First-principles data

When Ag$_{2}$BiCuO$_{4}$ in P1 is calculated with r²SCAN, the ΔH$_{f}$ is -0.60 eV per atom.
When HfTa$_{2}$Te$_{6}$ in C2/m is calculated with r2SCAN+D4, the energy barrier for interlayer sliding is 2.56 meV/Å^2 and the energy barrier for interlayer sliding at the more resistant gap if two exist is 2.56 meV/Å^2.
We ran r²SCAN on a (102) slab of Ni$_{3}$RuSi$_{2}$ in Pmc2$_{1}$ (remark: on the RuSi side of (102), with the saddle 0.80 eV below the gas) and found that its r2SCAN E$_{act}$ for surface dissociation of H$_{2}$S (gas-phase initial state) is 0.00 eV.
When ZnInAsSe in R3m is calculated with r²SCAN, the shear elastic modulus is 28 GPa and the Young's modulus E is 72 GPa.